First-principles data

formula & symmetry & case & method & result & experimental value \\
\hline
Al12C5S8 & I-4 & - & r²SCAN+rVV10 & magnetization M 0.00 μB/atom & - \\
SrGdScZrS$_{6}$ & Pmc2$_{1}$ & - & r²SCAN & volume per atom 22.0 Å³/atom & - \\
InGa$_{2}$AlO$_{6}$ & C2/c & - & r²SCAN+rVV10 & E$_{f}$ -2.35 eV per atom & - \\
Cs$_{5}$As$_{3}$O$_{10}$ & P4$_{1}$2$_{1}$2 & - & r²SCAN+rVV10 & shear modulus of elasticity 16 GPa; Young's modulus of elasticity 41 GPa & - \\
Ta$_{2}$V$_{4}$O$_{13}$ & C2/m & - & r²SCAN & shear modulus of elasticity 64 GPa; Young's modulus of elasticity 169 GPa & - \\
Mn2AlTe4 & Pnma & - & r²SCAN & bulk modulus 43 GPa & - \\
Ti$_{2}$NiPt (010) surface & Pmmn & - & learned potential, on a structure that it relaxed and DFT didn't & MLIP adsorption energy of C (MLIP-relaxed structure, no DFT relaxation) 1.48 eV; MLIP adsorption energy of O (MLIP-relaxed structure, no DFT relaxation) -1.65 eV; E$_{ads}$(C) − E$_{ads}$(O) from an MLIP (MLIP-relaxed structure, no DFT relaxation) 3.14 eV & - \\
La$_{3}$YSi$_{4}$O$_{13}$ & P$\bar{1}$ & - & r²SCAN & volume per atom 13.2 Å³/atom & - \\
Sr$_{7}$ZnSn$_{8}$O$_{24}$ & P4mm & non-spin-polarized & r²SCANh & E$_{f}$ -2.34 eV per atom & - \\
CdZn(NH$_{2}$)F$_{3}$ & P2$_{1}$ & - & HSE & computed E$_{gap}$ 4.43 eV & - \\
CsLi$_{11}$Nb$_{12}$O$_{24}$ & P$\bar{3}$ & - & r²SCAN & shear modulus of elasticity 82 GPa; Young's modulus of elasticity 200 GPa & - \\
CdGe(SO4)2 & C2/m & - & HSE & computed minimum direct band gap 5.23 eV; computed band gap including spin-orbit coupling 4.86 eV & - \\
NaGe10MoTe8Se4 & P3m1 & - & r²SCAN+rVV10 & volume per atom 25.5 Å³/atom & - \\
Ga$_{2}$Al$_{2}$SiSb$_{2}$Te & C2 & - & r²SCAN+rVV10 & E$_{f}$ -0.19 eV per atom & - \\
Zn$_{5}$Ni$_{24}$VO$_{30}$ & C2/m & - & r²SCAN+U & magnetization M 0.05 μB/atom & - \\
Gd$_{2}$O$_{3}$ & Ia$\bar{3}$ & - & r²SCAN & E$_{f}$ -3.72 eV per atom & formation enthalpy -434 kcal/mol (298 K) \\